DFT results

Pt3Na3K3SbTe5 in Cm, middle pair by HISS → theoretical widest gap near the Fermi level 0.850 eV, theoretical gap between filled and empty levels 0.850 eV, net spin moment of the cell 2 μB, largest spin moment on one atom 0.289 μB
Li3Tl2Br5 in C2/m, neutral Br vacancy (site 1 of 3), 30-atom cell by HSE06 → theoretical widest gap near the Fermi level 2.749 eV, theoretical gap between filled and empty levels 0.443 eV, net spin moment of the cell 1 μB, largest spin moment on one atom 0.063 μB